| formula | case | theory | remark | transition level above valence band of GaN (+2/0) [eV] |
|---|---|---|---|---|
| near-interface V_O, SiO₂ on the polar faces of GaN | depth 1.4 Å in a-SiO₂ from interface 2 with the N face (0001̄) of GaN | HSE06 hybrid DFT | one site in one model; includes a wider rearrangement of the stack; this method missed its lab check | 2.50 |